DFT results

When a neutral Pb vacancy in CsPbF3 in R3c (30-atom cell, from the pure elements) is calculated with BEEF-vdW (remark: doubtful: it includes the strain energy of another functional's geometry), the energy of formation is 4.76 eV.

When BaZnIn4 (110) in Cmcm (film thickness 4.5 Å) is calculated with HSE12s, the electronic DOS in a window of about ±0.2 eV centered on the Fermi energy is 0.474 states/eV per atom.

We ran HLE17 on K2CuCoH6 (11-20) in P-3m1 (film thickness 8.3 Å) and found that its ionization potential is 4.60 eV.

We ran PBEsol on BaCaCdAsBi in Cmc21 and found that its heat of formation is -0.87 eV per atom.